Calculated properties

[rVV10] ReHfS2Te2 [#156]: bulk modulus = 42 GPa
[DFT (PBEsol)] Lu2MgO4 [#74] (remark: doubtful): hole mass (harmonic mean over directions) = 1.580 m_e
[GAM] InZr2 [#194]: density of states within about 0.2 eV of the Fermi level = 1.147 states/eV per atom, shear modulus (Hill average) = 58.95 GPa, Young's modulus (Hill average) = 147.7 GPa, elastic constant C11 = 189.2 GPa, elastic constant C12 = 83.39 GPa, elastic constant C13 = 34.51 GPa
[r2SCAN meta-GGA] AlTaZrC [#187]: phonon-limited resistivity at 300 K = 40 μΩ cm
[r2SCAN meta-GGA] KCl2F [#123], on the lattice of RbCl2F: calculated band gap = 2.7 eV
[DFT (PBEsol)] Sn3CdZnO8 [#8]: calculated smallest direct gap = 1.228 eV
[DFT (PBEsol)] TiW3NbC5 [#156]: transverse speed of sound in a polycrystal = 3.427 km/s, elastic Debye temperature = 521.6 K
[MACE-MPA-0 (machine-learned potential)] PdPtGeSi [Pmc21]: shear modulus (Hill average) = 51.49 GPa, Young's modulus (Hill average) = 138.2 GPa, Poisson's ratio (Hill average) = 0.342, longitudinal speed of sound in a polycrystal = 4.500 km/s, transverse speed of sound in a polycrystal = 2.206 km/s, elastic Debye temperature = 294.1 K
[DFT-LDA] RuW2Ti2 [#139]: calculated band gap = 0.0 eV
[r2SCAN meta-GGA] Ti3HfSi2C6 [#156], +1.5% biaxial strain in the (0001) plane (remark: doubtful): static dielectric constant = 21
[HSE06 hybrid DFT] CdZnSr4P2As2 [#6]: calculated band gap = 1.0 eV
[mTASK] KNa4I5 [#71]: mean electron effective mass = 0.37 m_e
[DFT (PBEsol)] GaInNi4Ti6 [#139]: volume = 14 Å³/atom
[r2SCAN-L] LiNbCu4 [F-43m]: density of states within about 0.2 eV of the Fermi level = 0.706 states/eV per atom
[DFT (PBEsol)] CuAg [#166]: volume = 14 Å³/atom
[DFT (PBEsol)] Zr2PdSi2 [Immm]: elastic Debye temperature = 489.9 K